DFT results

PBEsol predicts that Al2CS (R3m) (-1% uniaxial strain along [1-100]) has a lowest optical phonon frequency at Γ (imaginary shown as negative) of 140.4 1/cm.
rSCAN gives a sheet of C (+1% uniaxial strain in its plane, at right angles to a shortest lattice vector, other dimensions held) a lowest optical phonon frequency at Γ (imaginary shown as negative) of 897.8 1/cm.
SevenNet-l3i5 (machine-learned potential) predicts that MoCoIr (Imma, #74) has a lowest optical phonon frequency at Γ (imaginary shown as negative) of -96.32 1/cm.
PET-OMAD-S (machine-learned potential) gives ScInGaN3 (Cm, #8) a lowest optical phonon frequency at Γ (imaginary shown as negative) of 88.68 1/cm.
LDA gives In2GaP3 (Imm2) (+6.75% shear strain between [010] and [001]) a lowest optical phonon frequency at Γ (imaginary shown as negative) of 67.02 1/cm.
PET-OMAD-S (machine-learned potential) predicts that AlB2-type HfB2 (P6/mmm, #191) has a lowest optical phonon frequency at Γ (imaginary shown as negative) of 417.0 1/cm.
GFN1-xTB (tight binding) gives TaW2ZrS8 (Pmm2, #25) a lowest optical phonon frequency at Γ (imaginary shown as negative) of 20.15 1/cm.
PBE+D3(BJ) gives As2Te2Se (R3m, #160) a lowest optical phonon frequency at Γ (imaginary shown as negative) of 25.68 1/cm.
RPBE gives ordered ZnSe0.5Te0.5 (R3m, #160) a lowest optical phonon frequency at Γ (imaginary shown as negative) of 46.36 1/cm.
PBEsol predicts that CsCl-type MgSc (+1% uniaxial strain along [110]) has a lowest optical phonon frequency at Γ (imaginary shown as negative) of 261.6 1/cm.
r²SCAN predicts that Sc3TiN4 (Pm-3m, #221) has a lowest optical phonon frequency at Γ (imaginary shown as negative) of 225.3 1/cm.
SevenNet-0 (machine-learned potential) predicts that PbCdSe2 (R-3m, #166) has a lowest optical phonon frequency at Γ (imaginary shown as negative) of 48.88 1/cm.
SevenNet-l3i5 (machine-learned potential) predicts that Cd3ZnSn2O8 (Pm) has a lowest optical phonon frequency at Γ (imaginary shown as negative) of 54.79 1/cm.
PBE gives Pt3Fe (Pm-3m) (on the lattice of Co3Fe) a lowest optical phonon frequency at Γ (imaginary shown as negative) of 195.9 1/cm.
PBEsol predicts that Zr4CP4 (I4/mmm) (-0.75% biaxial strain in the (001) plane) has a lowest optical phonon frequency at Γ (imaginary shown as negative) of 26.85 1/cm.
SevenNet-0 (machine-learned potential) gives LiSnO3 (P4mm) a lowest optical phonon frequency at Γ (imaginary shown as negative) of 95.26 1/cm.
PBE predicts that ordered Ga0.75Al0.25N (P3m1, #156) (-1% uniaxial strain along [0001]) has a lowest optical phonon frequency at Γ (imaginary shown as negative) of 109.1 1/cm, a mean electronic dielectric constant ε∞ of 5.500, a long-wavelength index of refraction (isotropic average) of 2.345 and a birefringence (ne − no) of 0.023.
MACE-MPA-0 (machine-learned potential) predicts that KSb2 (Fd-3m, #227) has a lowest optical phonon frequency at Γ (imaginary shown as negative) of -55.07 1/cm.
CHGNet 0.3.0 (machine-learned potential) gives AuTa (P4/mmm, #123) (on the lattice of AuCu) a lowest optical phonon frequency at Γ (imaginary shown as negative) of 165.2 1/cm.
CHGNet 0.3.0 (machine-learned potential) predicts that a sheet of Bi2Se2Te (-1.6% biaxial strain in its plane) has a lowest optical phonon frequency at Γ (imaginary shown as negative) of 11.13 1/cm.
PBE predicts that AgBiO2 (P4mm, #99) has a lowest optical phonon frequency at Γ (imaginary shown as negative) of 85.27 1/cm.
PBEsol gives a sheet of MoSe2 (+1% uniaxial strain in its plane, at right angles to a shortest lattice vector) a lowest optical phonon frequency at Γ (imaginary shown as negative) of 166.8 1/cm.
r²SCAN predicts that RuNi (P4/mmm) (+1.5% shear strain between [001] and [100]) has a lowest optical phonon frequency at Γ (imaginary shown as negative) of 182.0 1/cm.
r²SCAN gives CuCd (Fd-3m) a lowest optical phonon frequency at Γ (imaginary shown as negative) of 110.5 1/cm.